Calculated properties

CaZr2O2N2 [#166]
functional: rev-vdW-DF2
density ρ: 4.60 g/cm^3
decomposition energy ΔEd (compound minus competing phases): 36 meV/atom